{"formula": "Be3La2As4", "sg": "P-6m2", "xc": "SCAN", "remark": "doubtful: it includes the strain energy of another functional's geometry", "formation energy [eV per atom]": -0.72}
{"formula": "(101) Zr2Ni surface", "sg": "I4/mcm", "case": "6.0 Å thin film", "xc": "DFT (PBE)", "remark": "doubtful: it includes the strain energy of another functional's geometry", "surface energy σ [J m-2]": 1.92}
{"formula": "Zn4SSeTe2", "sg": "P3m1", "case": "(11-20) surface, 10.2 Å film", "xc": "DFT (PBEsol)", "calculated lowest direct band-gap energy E_dir [eV]": 1.696}
{"formula": "In3AlP3Sb", "sg": "Pmm2", "xc": "HSE06 hybrid DFT", "calculated E_gap [eV]": 1.02}
{"formula": "(11-20) HfNbCN surface", "sg": "R3m", "case": "4.8 Å thin film", "xc": "MACE-MPA-0 (machine-learned potential)", "surface energy σ [J m-2]": 2.71}
{"formula": "SnSb2Te4", "sg": "R-3m", "case": "ultrathin sheet, 2-layer", "xc": "DFT-LDA", "calculated E_gap [eV]": 0.27}
{"formula": "ordered LiCl0.5Br0.5", "sg": "P4/mmm", "case": "H_i^{×} center, 32 atoms per supercell", "xc": "DFT (PBEsol)", "total spin magnetic moment of the cell [Bohr magnetons]": 1, "largest local magnetic moment (spin contribution) [Bohr magnetons]": 0.770}
{"formula": "Al2CS", "sg": "R3m", "xc": "DFT (PBEsol)", "remark": "without LO-TO splitting", "highest Γ-point phonon frequency [1/cm]": 593}